Crystal  Symmetry  Method  Remark  Formation energy per atom [eV atom⁻¹]  measured
Al3InSb4  R3m  DFT-r2SCAN  -  -0.25  -
AlGa2InP4  R3m  DFT-r2SCAN  -  -0.51  -
InB7P8  Imm2  SevenNet-l3i5 (machine-learned potential)  doubtful: it includes the strain energy of another functional's geometry  0.33  -
Cd2GeSiO6  R3  DFT-PBEsol  -  -1.83  -
Pt2CoFe  Fm-3m  DFT-r2SCAN  not the ground state; doubtful: it includes the strain energy of another functional's geometry  -0.13  -
Sn2Ga3Au3  Pmm2  revTPSS  doubtful: it includes the strain energy of another functional's geometry  0.03  -
Sn2TiS6  P-3m1  PBE+D3(BJ)  -  -0.79  -
CoPtGeSi  P21/m  optB88-vdW  doubtful: it includes the strain energy of another functional's geometry  -0.40  -
CdMgSe2  I-42d  SevenNet-l3i5+D3(BJ) (machine-learned potential)  -  -0.88  -
AgSnF6  P-1  PBE+D3(BJ)  doubtful: it includes the strain energy of another functional's geometry  -1.93  -
B2 CdCa  -  RPBE  -  -0.35  -
CdZn4S3Se2  R3m  r2SCAN+rVV10  -  -0.89  -
SiO2  P6222  r2SCAN+rVV10  doubtful: it includes the strain energy of another functional's geometry  -3.07  SiO2 (phase not stated): formation enthalpy -910.9 kJ/mol (298 K)
SiC  R-3m  optB86b-vdW  doubtful: it includes the strain energy of another functional's geometry  0.47  SiC (phase not stated): formation enthalpy -65.3 kJ/mol (298 K)
VTiGe2  Pmmm  DFT-r2SCAN  -  -0.28  -
Nb6CN2  P-3m1  AM05  doubtful: it includes the strain energy of another functional's geometry  -0.88  -
Pd7Ni6Hg6Al7  R-3  DFT-PBE  -  -0.33  -
PdAuCu2Sn2  Cmmm  PET-OMAD-S (machine-learned potential)  -  -0.20  -
Ta3Si3C5  Cm  DFT-PBEsol  -  0.05  -
ScYN2  C2/m  DFT-PBE  -  -1.77  -
In2Ba  P4/nmm  DFT-PBEsol  -  -0.49  -
SnGeSi14  P-4m2  vdW-DF  doubtful: it includes the strain energy of another functional's geometry  0.08  -
Ba2LaNbO6  C2/m  r2SCAN+rVV10  -  -3.36  -
RuSi  Fm-3m  PET-OMat-S (machine-learned potential)  -  0.04  RuSi (phase not stated): formation enthalpy -67 kJ/mol (298 K)